{"compound": "monoclinic zirconium dioxide", "system": "Tc atom occupying a Zr lattice site, charge -1, spin 1, about C1 symmetry, nucleus: Tc with 6 O at 2.00 to 2.22 Å, part of the defect and with the most spin", "method": "hybrid DFT (HSE06)", "remark": "not checked against measurements", "eQV_zz/h for the technetium-99 nucleus [MHz]": -56.5, "η_EFG": 0.30}
{"compound": "β-Si3N4", "space_group": "P63/m", "system": "Tc on Si's site, charge 0, spin 1/2, about Cs symmetry, nucleus: Tc with 4 N at 1.87 to 2.02 Å, part of the defect and with the most spin", "method": "r2SCAN on HSE06 geometries", "remark": "not checked against measurements", "eQV_zz/h for the technetium-99 nucleus [MHz]": 33.4}